When Ba2(SO4)2·H2O (P31) (start: r²SCAN, carriers: electrons) is calculated with G0W0@r2SCAN, with spin-orbit coupling where it matters, at 300 K, the DOS mass of electrons m_de from G0W0 quasiparticle bands is 0.53 m_0.
When monoclinic CaY2HfSe6 (C2/m, no. 12) (start: r²SCAN, carriers: electrons) is calculated with G0W0@r2SCAN, with spin-orbit coupling where it matters, at 300 K, the DOS mass of electrons m_de from G0W0 quasiparticle bands is 1.01 m_0.